1. titanium dioxide (TiO$_{2}$) (Pbcn), (010)-oriented surface: DFT (r2SCAN) IP 7.20 eV; vs observed: TiO2 (anatase, I41/amd): ionisation energy = 7.3 eV (valence band maximum relative to vacuum)
2. Tl5SrTiNbSe8 (P21), (100) surface: r2SCAN+rVV10 IP 5.45 eV
3. Th$_{3}$SnO$_{8}$ (thorium tin oxide) (P2/c), (21$\bar{1}$)-oriented surface: DFT (r2SCAN) IP 6.18 eV
4. GaSiPN$_{4}$ (I2$_{1}$2$_{1}$2$_{1}$), (011)-oriented surface: DFT (r2SCAN) IP 6.20 eV